Simulation summary

Within DFT (PBEsol), TaAuAl intermetallic (I4mm) is found to have a compression modulus of 177 GPa.

CoNi2Pt3Cu6 (C2/m) was studied in r2SCAN meta-GGA, where its average volume per atom equals 12.6 Å^3/atom.